crystal; case; functional; remark; result
amorphous indium zinc oxide with an atomic In:Zn ratio of 1:3; Zn atom (bonded to 4 O at 2.00 to 2.11 Å), pristine structure from quench run 4; HSE06 on r2SCAN geometries; "such values missed their lab check; a learned potential made the glass"; quadrupole coupling C_Q of ⁶⁷Zn -18.3 MHz
amorphous multicomponent oxide with In, Ga and Zn cations in a mole ratio of 1:3:6; "Zn atom (bonded to 4 O; 3.28 Å from the defect) at an O vacancy holding one H (charge +1; as H on metal; the missing O was bonded to 1 Ga and 3 Zn; nearest metals Zn at 1.8 Å, Zn at 1.9 Å, Zn at 2.3 Å, Ga at 2.8 Å and Zn at 3.3 Å)"; r2SCAN meta-GGA; "such values missed their lab check; a learned potential made the glass"; "quadrupole coupling C_Q of ⁶⁷Zn -15.8 MHz; field-gradient asymmetry η 0.72"
InGaZnO4 (amorphous, low density, 5.53 g/cm³); "Zn atom (bonded to 4 O; 3.52 Å from the defect) at an O vacancy (charge +2; the missing O was bonded to 3 In and 1 Zn; nearest metals In at 2.2 Å, In at 2.4 Å, In at 2.8 Å, In at 3.3 Å and Zn at 3.5 Å)"; LAK on r2SCAN geometries; "such values missed their lab check; a learned potential made the glass; includes a lasting rearrangement of the glass; the sign means little, as η is near 1"; quadrupole coupling C_Q of ⁶⁷Zn -21.3 MHz
amorphous multicomponent oxide with In, Ga and Zn cations in a mole ratio of 5:1:3; Zn atom (bonded to 4 O at 1.93 to 2.11 Å), pristine structure from quench run 2; LAK on r2SCAN geometries; "such values missed their lab check; a learned potential made the glass"; quadrupole coupling C_Q of ⁶⁷Zn 30.1 MHz
amorphous In-Ga-Zn oxide (In:Ga:Zn = 1:1:2); "Zn atom (bonded to 4 O; to 5 O without the defect; 2.27 Å from the defect) at an O vacancy holding one H (charge +1; as H on metal; the missing O was bonded to 1 In and 3 Zn; nearest metals Zn at 1.8 Å, In at 2.1 Å, Zn at 2.3 Å, Zn at 2.5 Å and Zn at 3.6 Å)"; LAK on r2SCAN geometries; "such values missed their lab check; a learned potential made the glass"; quadrupole coupling C_Q of ⁶⁷Zn 23.7 MHz
amorphous multicomponent oxide with In, Ga and Zn cations in a mole ratio of 2:1:3; Zn atom (bonded to 4 O at 1.90 to 2.05 Å), pristine structure from quench run 2; LAK on r2SCAN geometries; "such values missed their lab check; a learned potential made the glass"; quadrupole coupling C_Q of ⁶⁷Zn -22.0 MHz
amorphous indium zinc oxide with an atomic In:Zn ratio of 5:1; Zn atom (bonded to 4 O at 1.92 to 2.00 Å), pristine structure from quench run 2; r2SCAN with semicore states; "such values missed their lab check; a learned potential made the glass"; quadrupole coupling C_Q of ⁶⁷Zn -21.9 MHz
amorphous multicomponent oxide with In, Ga and Zn cations in a mole ratio of 1:1:4; "Zn atom (bonded to 3 O; to 4 O without the defect; 2.46 Å from the defect) at an O vacancy (charge +2; the missing O was bonded to 1 In and 3 Zn; nearest metals In at 2.0 Å, Zn at 2.4 Å, Zn at 2.4 Å, Zn at 2.5 Å and Zn at 3.1 Å)"; r2SCAN meta-GGA; "such values missed their lab check; a learned potential made the glass"; "quadrupole coupling C_Q of ⁶⁷Zn 52.0 MHz; field-gradient asymmetry η 0.45"
amorphous indium zinc oxide with an atomic In:Zn ratio of 1:2; Zn atom (bonded to 4 O at 1.91 to 2.07 Å), pristine structure from quench run 1; LAK on r2SCAN geometries; "such values missed their lab check; a learned potential made the glass; the sign means little, as η is near 1"; quadrupole coupling C_Q of ⁶⁷Zn 20.4 MHz
amorphous In-Zn oxide (In:Zn = 1:5); "Zn atom (bonded to 4 O; 3.75 Å from the defect) at interstitial H (charge -1; as H on metal; nearest metals Zn at 1.6 Å, In at 2.1 Å, Zn at 2.6 Å, Zn at 3.2 Å and Zn at 3.2 Å)"; HSE06 on r2SCAN geometries; "such values missed their lab check; a learned potential made the glass; usually not the lowest form at this charge"; quadrupole coupling C_Q of ⁶⁷Zn 25.8 MHz
amorphous indium zinc oxide with an atomic In:Zn ratio of 1:1; Zn atom (bonded to 4 O at 1.94 to 2.04 Å), pristine structure from quench run 4; r2SCAN meta-GGA; "such values missed their lab check; a learned potential made the glass"; "quadrupole coupling C_Q of ⁶⁷Zn 15.6 MHz; field-gradient asymmetry η 0.83"
amorphous multicomponent oxide with In, Ga and Zn cations in a mole ratio of 5:1:6; "Zn atom (bonded to 4 O; 3.58 Å from the defect) at an O vacancy holding one H (charge +1; as H on metal; the missing O was bonded to 1 In, 1 Ga and 1 Zn; nearest metals Ga at 1.8 Å, Zn at 2.0 Å, In at 2.5 Å, Zn at 3.3 Å and In at 3.8 Å)"; LAK on r2SCAN geometries; "such values missed their lab check; a learned potential made the glass"; quadrupole coupling C_Q of ⁶⁷Zn 16.5 MHz
amorphous gallium zinc oxide with an atomic Ga:Zn ratio of 1:5; Zn atom (bonded to 5 O at 1.93 to 2.34 Å), pristine structure from quench run 2; r2SCAN with semicore states; "such values missed their lab check; a learned potential made the glass"; quadrupole coupling C_Q of ⁶⁷Zn -31.6 MHz
amorphous In-Zn oxide (In:Zn = 2:1); Zn atom (bonded to 4 O at 1.94 to 2.00 Å), defect-free, quenched sample 1; r2SCAN with semicore states; "such values missed their lab check; a learned potential made the glass; the sign means little, as η is near 1"; quadrupole coupling C_Q of ⁶⁷Zn -19.3 MHz
amorphous gallium zinc oxide with an atomic Ga:Zn ratio of 1:2; Zn atom (bonded to 5 O at 1.94 to 2.45 Å), pristine structure from quench run 1; LAK on r2SCAN geometries; "such values missed their lab check; a learned potential made the glass"; quadrupole coupling C_Q of ⁶⁷Zn -13.8 MHz
amorphous gallium zinc oxide with an atomic Ga:Zn ratio of 2:1; Zn atom (bonded to 4 O at 1.91 to 2.09 Å), pristine structure from quench run 1; LAK on r2SCAN geometries; "such values missed their lab check; a learned potential made the glass"; quadrupole coupling C_Q of ⁶⁷Zn 27.8 MHz